DFT results

- magnesium cadmium hafnium nitride (MgCd2Hf3N6) [P31m, No. 157]: AK13 mean clamped-ion dielectric constant 7.089, static refractive index n(0) averaged over directions 2.663, birefringence (ne − no) -0.202
- ordered ZnSe0.25Te0.75 [Cm, No. 8]: PBEsol (remark: doubtful) mean clamped-ion dielectric constant 8.642, static refractive index n(0) averaged over directions 2.940
- Na2TeF6 [P312, No. 149]: PBEsol mean clamped-ion dielectric constant 2.277, static refractive index n(0) averaged over directions 1.509, birefringence (ne − no) -0.037
- CdZn4Se3Te2 [Imm2, No. 44]: PBEsol (remark: doubtful) mean clamped-ion dielectric constant 8.615, static refractive index n(0) averaged over directions 2.935
- Tl2LiAgI2Cl2 [Pmm2]: PBEsol mean clamped-ion dielectric constant 5.210, static refractive index n(0) averaged over directions 2.283
- Rb2Li4Br5Cl [C2]: PBEsol mean clamped-ion dielectric constant 2.976, static refractive index n(0) averaged over directions 1.725
- CsKLi2Cd2O4 [Cm, No. 8]: PBEsol mean clamped-ion dielectric constant 4.028, static refractive index n(0) averaged over directions 2.007
- Zn3Sb2O6 [P21/c, No. 14]: PBEsol mean clamped-ion dielectric constant 4.200, static refractive index n(0) averaged over directions 2.049
- strontium gallium sulfide (SrGa2S4) [I422, No. 97]: PBEsol mean clamped-ion dielectric constant 5.528, static refractive index n(0) averaged over directions 2.351, birefringence (ne − no) 0.270
- In2Al3P3S3 [Pmm2, No. 25]: PBEsol mean clamped-ion dielectric constant 7.248, static refractive index n(0) averaged over directions 2.692
- Ca2SiGeO6 [Fm-3m, No. 225]: PBEsol mean clamped-ion dielectric constant 4.061, static refractive index n(0) averaged over directions 2.015, birefringence (ne − no) 0.000
- Cs2SnBr2Cl2I2 [Fmmm, No. 69]: PBEsol (remark: doubtful) mean clamped-ion dielectric constant 3.843, static refractive index n(0) averaged over directions 1.960